At the GAM level, AlLiS2 (space group P-4m2) shows a lowest optical phonon at the zone centre (negative if imaginary) of 150.4 cm⁻¹, a mean electronic relative permittivity of 3.961, a long-wavelength refractive index (mean over directions) of 1.990 and a birefringence (extraordinary less ordinary index) of -0.093.